DFT results

a-InGaZnO4 cooled at a rate of 3 × 10¹² K/s, Ga atom (with a share of the trapped electrons; neighbours O at 1.84, 1.86 and 1.92 Å; nearest metal In at 2.63 Å; 1.71 Å from the defect) at an O vacancy holding one H (charge -1; as H on metal; the missing O was bonded to 2 In, 1 Ga and 1 Zn; nearest metals Zn at 1.7 Å, Ga at 1.7 Å, In at 2.0 Å, In at 2.3 Å and Zn at 3.2 Å)
functional: LAK on r2SCAN geometries
remark: such values missed their lab check; a learned potential made the glass; it may ionize in a larger cell; metals trap two of the electrons, and in HSE06 such forms are almost never as stable as charge +1
quadrupole coupling C_Q of ⁷¹Ga: 14.6 MHz
field-gradient asymmetry η: 0.48